DFT results

We ran PBE0-D3(BJ)//ωB97X-D3(BJ) on the gas-phase ion-pair formation e⁻ + SiCl2(NMe2) → SiCl2⁻ + NMe2⁺ + e⁻ (remark: not checked against measurements; a ground state's spin is unsure; the ion is taken intact, though it has a lower isomer) and found that its reaction threshold energy from thermochemistry at 0 K is 9.71 eV.

We ran rev-vdW-DF2//r2SCAN+rVV10 on the reaction 1/2 N2(g) → N(surface) on N-covered NiAl(110) at a coverage of 17.3 N atoms/nm², starting from the clean surface (0.92 nm² cell) (remark: r2SCAN+rVV10 missed its lab check; a rebuilt layer, which a real surface needn't reach) and found that its mean energy change of the reaction on going from zero to this coverage is -0.47 eV and its mean reaction energy between 13.0 nm⁻² and this coverage is -0.16 eV.

When an O atom (bonded to 1 Ga and 3 Zn; 2.71 Å from the defect) at an O vacancy holding one H (charge +1; as H on metal; the missing O was bonded to 2 In and 2 Zn; nearest metals In at 2.0 Å, Zn at 2.2 Å, Zn at 2.2 Å, In at 2.6 Å and Zn at 3.2 Å) in InGaZnO4 with an amorphous structure is calculated with HSE06 on r2SCAN geometries (remark: such values missed their lab check; a learned potential made the glass), the ¹⁷O quadrupolar coupling constant C_Q is 3.05 MHz.

When F on O's site in amorphous In-Ga oxide (In:Ga = 1:1) (at an O site originally bonded to Ga at 2.02 Å, In at 2.09 Å, In at 2.17 Å, In at 2.33 Å, Fermi level at the conduction band minimum, against ½F2 and ½O2) is calculated with HSE06 hybrid DFT (remark: a learned potential made the glass; not checked against measurements; one site in one model; the ion has left its site, so it's more like an interstitial near a neutral vacancy), the energy required to form the defect in charge state -1 is 0.01 eV.

When AlCl3/Si(100)-(2×1) with NH2 and H on opposite ends of each dimer and every NH2 on the same side of the row (coverage 0.85 per nm², intact) is calculated with r2SCAN+rVV10, the shortest bond length between an Al atom of the adsorbate and an N atom of the surface is 1.95 Å, the d_min(H···Cl) for N-H···Cl hydrogen bonds donated by the surface is 2.47 Å and the largest adsorption-induced change in Al-Cl bond length is 0.067 Å.

We ran CCSD(T)//ωB97X-D3(BJ) on F atom loss from gaseous CHF2I to form CHFI (remark: not checked against measurements) and found that its ΔE_diss(0 K) is 4.94 eV.

When the gas-phase reaction Al(MeCp)3 → Al(MeCp)2 + MeCp is calculated with PBE0-D3(BJ) (remark: not checked against measurements), the BDE at 298 K is 257.0 kJ/mol and the entropy of reaction at 298 K and 1 bar is 210 J/(mol K).

When initially bare Cu(110), after adsorbing 1.4 S per nm² (0.72 nm² cell) is calculated with r2SCAN+rVV10 (remark: from a provisional projection), the bond-averaged S-Cu ICOHP for added S atoms with Cu coordination number 5 is -1.51 eV and the avg. S-Cu bond order from ICOBI, added S on 5 Cu is 0.22.

We ran r2SCAN+rVV10 on the reaction BH2* → BH* + H* (decomposition of an adsorbed fragment; the group's H moves to a surface Ge atom that is two bonds from its site, and its B atom bonds to a surface Sn atom that is bonded to its site) at the two atoms of one dimer (Ge-BH2 and Sn-H) on Ge(001)-(2×1) with no spectator adsorbates around the reaction site (2.56 nm² cell) (remark: the surface rearranged as it relaxed) and found that its H-Ge internuclear distance across the new bond in the optimized product structure is 1.55 Å and its B-Sn internuclear distance across the new bond in the optimized product structure is 2.26 Å.

We ran r2SCAN-D4//ωB97X-D3(BJ) on the gas-phase dissociation ZrCl3(acac) → ZrCl2(acac) + Cl (acac: acetylacetonato) (remark: not checked against measurements) and found that its ΔE_diss(0 K) is 4.11 eV.

We ran optB88-vdW//rev-vdW-DF2 on the reaction MoH2Cp2* → MoH2(Cp)* + (Cp)* on Si-terminated tetragonal MoSi2(112) (remark: this method puts whole depositions too far uphill; the surface itself rearranges) and found that its energy of reaction with all species adsorbed separately is -1.25 eV.

We ran PBE0-D3(BJ)//ωB97X-D3(BJ) on the electron-impact fragmentation of CF3OCF3 gas into the anion CF3O⁻ and the cation CF3⁺ (parent molecule: bis(trifluoromethyl) ether) (remark: not checked against measurements) and found that its reaction threshold energy from thermochemistry at 0 K is 9.08 eV.

We ran r2SCAN+rVV10 on a C atom (in C3H9Si; bonded to 3 H and Si; one of 3 alike) of reacted SiMe3Cl (split into C3H9Si (on O) and Cl (on Hf)) on hydroxylated monoclinic HfO2(-111) surface (2.3 terminal OH/nm², 2.3 bridging OH/nm²) (coverage 0.76 per nm²) (remark: other products may be lower) and found that its C–H bond length is 1.09 Å, its C–Si bond length is 1.86 Å and its height along the surface normal, measured from the adsorbate-free slab's topmost heavy atom is 2.6 Å.

We ran PBEsol on HSE06 geometries on a vacancy of B in BN (F-43m) (charge 0, spin 3/2, about Td symmetry) and found that its total boron spin population is 0.05 electrons and its total nitrogen spin population is 2.95 electrons.

We ran harmonic transition-state theory on r2SCAN+rVV10//rev-vdW-DF2 on the reaction CH2C* → CH2* + C* on Si-terminated PtSi(011) (axes b < a < c) (remark: the same calculation in rev-vdW-DF2 missed its lab check on barriers) and found that its log10 of the reverse reaction rate per site in s⁻¹ at unit coverages and 300 °C is 3.5.

When an In atom (bonded to 5 O; 3.84 Å from the defect) at an O vacancy holding one H (charge +1; as H on metal; the missing O was bonded to 2 In and 2 Zn; nearest metals Zn at 2.0 Å, In at 2.1 Å, In at 2.4 Å, Zn at 2.6 Å and Zn at 3.1 Å) in In-Ga-Zn oxide (amorphous, 3:1:1 metal atomic ratio) is calculated with r2SCAN meta-GGA (remark: not checked against measurements; a learned potential made the glass; without the cell's charged background, about 0.2 eV higher per unit of positive charge; with the core hole its sign may differ), the initial-state In 1s core-level binding energy shift relative to the In average in the defect-free film is 0.10 eV and the initial-state ΔBE(In 1s) vs. the same atom without the defect is 0.02 eV.

We ran r2SCAN meta-GGA on the hcp Ru(0001) / 7 atomic planes of N-terminated rock-salt TiN(111) / bcc Mo(110) junction (listed from the bottom up, matched at 15:12:14 surface cells, strained by up to 3.8%, each crystal's close-packed rows turned from the last one's by 19° then 0°) (remark: an idealized interface) and found that its σ_Bader(Ru, bottom) is 4.6 e/nm², its areal Bader charge density of the TiN is -14.3 e/nm² and its net sheet charge density of the upper Mo (Bader partitioning) is 9.7 e/nm².

We ran r2SCAN+rVV10 on B3-type GaN with cation-site occupancies of 8.33% Li and 8.33% Nb (stress-free, one quasi-random Ga40Li4Nb4N48 cell) (remark: not checked against measurements) and found that its relative energy with respect to the wurtzite phase is -19.9 meV per formula unit.

When Ru(EtCp)2 adsorbed on Ge(100)-(2×1), with one Cl on each dimer atom (coverage 0.78 per nm², intact) is calculated with rev-vdW-DF2//r2SCAN+rVV10 (remark: not checked against measurements; the gap nearly closes, so it's sensitive to the cell and method), the E_slab+ads − E_slab − E_ads,free is -0.66 eV.

When NH3 adsorbed on the clean MgO(100) surface (coverage 0.71 per nm², intact) is calculated with HSE06-D3//r2SCAN+rVV10, the E_slab+ads − E_slab − E_ads,free is -0.68 eV.

We ran r2SCAN meta-GGA on an O atom (bonded to 4 In; 3.70 Å from the defect) at an O vacancy (charge 0; the missing O was bonded to 3 In and 1 Zn; nearest metals Zn at 1.9 Å, In at 2.1 Å, In at 2.2 Å, In at 2.7 Å and Zn at 3.3 Å) in amorphous In-Zn oxide (In:Zn = 1:1) (remark: not checked against measurements; a learned potential made the glass; the structure isn't a minimum in HSE06; it may ionize in a larger cell; with the core hole its sign may differ) and found that its initial-state O 1s core-level binding energy shift relative to the O average in the defect-free film is -0.06 eV and its initial-state ΔBE(O 1s) vs. the same atom without the defect is 0.03 eV.

When the initial uptake of bis(2,4-dimethylpentadienyl)ruthenium after the inhibitor bis(dimethylamino)dimethylsilane (100 Pa; a full layer wherever it stays) on bare Ru(0001) versus methylated amorphous SiO2 (a model of SiOCH), with 2.8 Si-CH3 and 1.4 OH per nm² (precursor at 10 Pa) is calculated with transition-state theory on r2SCAN+rVV10 (no better than guessing on published processes) (remark: this method missed its lab check on sticking probabilities; first steps on ideal surfaces, not a film's selectivity; one patch of a glass that a learned potential made; the slab may have a lower form; this approach missed its lab check on selectivity; uptake on Ru(0001) may be too high; uptake on SiOCH is rough), the log10[uptake rate on Ru(0001) / uptake rate on SiOCH] at 150 °C is 10.3, the log10[uptake rate on Ru(0001) / uptake rate on SiOCH] at 250 °C is 7.9 and the log10[uptake rate on Ru(0001) / uptake rate on SiOCH] at 350 °C is 6.3.

When the V–As pair (neutral atoms, isolated) (lowest electronic state found, head-on collision, by centre-of-mass energy) is calculated with scalar-relativistic LDA (remark: not checked against measurements), the classical turning point at 1 eV is 1.657 Å, the classical turning point at 3 eV is 1.597 Å, the classical turning point at 10 eV is 1.457 Å, the classical turning point at 30 eV is 1.254 Å, the classical turning point at 100 eV is 1.005 Å and the classical turning point at 300 eV is 0.769 Å.

We ran r2SCAN meta-GGA on the (41-53) twin boundary in WC-type WC (remark: not checked against measurements) and found that its work of separation of the interface is 4.46 J/m².